Br4GeMg (P2/m, No. 10) was studied in r2SCAN+rVV10, where its crystal density equals 4.13 g cm⁻³, its E_compound − E_competing phases equals 14 meV per atom and its energy of cohesion equals 3.09 eV atom⁻¹.

CaAcIn (P63/mmc) was studied in GGA-PBEsol, where its crystal density equals 6.33 g cm⁻³, its E_compound − E_competing phases equals -41 meV per atom and its electronic density of states at the Fermi level N(EF) equals 0.16 per eV per atom.

Within r²SCAN, Ca16SnSi7O32 (P1) (no spin) is found to have a crystal density of 3.47 g cm⁻³ and an energy of cohesion of 6.07 eV atom⁻¹.

Within r²SCAN, LiAg14In (I4/mmm) is found to have a crystal density of 9.75 g cm⁻³, an E_compound − E_competing phases of 11 meV per atom, an energy of cohesion of 2.80 eV atom⁻¹ and an electronic density of states at the Fermi level N(EF) of 0.24 per eV per atom.

Within r²SCAN, BaF5In (P21/c, No. 14) is found to have a crystal density of 5.07 g cm⁻³, an E_compound − E_competing phases of 21 meV per atom and an energy of cohesion of 4.69 eV atom⁻¹.

Cd2GeSe4 (I-4, No. 82) was studied in r2SCAN+rVV10, where its crystal density equals 5.51 g cm⁻³, its E_compound − E_competing phases equals -4 meV per atom and its energy of cohesion equals 3.06 eV atom⁻¹.

AuZn3 (P63/mmc) was studied in r²SCAN, where its crystal density equals 11.01 g cm⁻³, its E_compound − E_competing phases equals 16 meV per atom, its energy of cohesion equals 2.10 eV atom⁻¹ and its electronic density of states at the Fermi level N(EF) equals 0.21 per eV per atom.

Within r2SCAN+U, O15SrV10 (Cmce, No. 64) is found to have a crystal density of 5.00 g cm⁻³ and an E_compound − E_competing phases of -17 meV per atom.

BiLa2Ni2 (Cmmm, No. 65) was studied in r²SCAN, where its crystal density equals 8.38 g cm⁻³, its E_compound − E_competing phases equals 121 meV per atom, its energy of cohesion equals 4.45 eV atom⁻¹ and its electronic density of states at the Fermi level N(EF) equals 0.70 per eV per atom.

CaO4Rh2 (Pnma, No. 62) was studied in r²SCAN, where its crystal density equals 6.79 g cm⁻³, its E_compound − E_competing phases equals -45 meV per atom and its energy of cohesion equals 5.12 eV atom⁻¹.

HN10Ta8 (P4, No. 75) (spin polarisation off) was studied in r²SCAN, where its crystal density equals 13.00 g cm⁻³, its energy of cohesion equals 7.13 eV atom⁻¹ and its electronic density of states at the Fermi level N(EF) equals 0.255 per eV per atom.

Within r2SCAN+rVV10, O12Te3W (P-1, No. 2) is found to have a crystal density of 6.84 g cm⁻³, an E_compound − E_competing phases of 9 meV per atom and an energy of cohesion of 4.45 eV atom⁻¹.

AsDy2FeO7 (Imma, No. 74) was studied in r2SCAN+U, where its crystal density equals 7.54 g cm⁻³ and its E_compound − E_competing phases equals 63 meV per atom.

Within r2SCAN+rVV10, Hf2RuOs (Fm-3m) is found to have a crystal density of 16.01 g cm⁻³, an E_compound − E_competing phases of -4 meV per atom, an energy of cohesion of 7.99 eV atom⁻¹ and an electronic density of states at the Fermi level N(EF) of 0.15 per eV per atom.

Within r2SCAN+rVV10, eta-Hf4NZn2 is found to have a crystal density of 12.46 g cm⁻³, an E_compound − E_competing phases of 36 meV per atom, an energy of cohesion of 5.75 eV atom⁻¹ and an electronic density of states at the Fermi level N(EF) of 0.67 per eV per atom.

Within r²SCAN, Li7MnO24Ta8 (C2/m, No. 12) is found to have a crystal density of 7.22 g cm⁻³, an E_compound − E_competing phases of 124 meV per atom and an energy of cohesion of 6.43 eV atom⁻¹.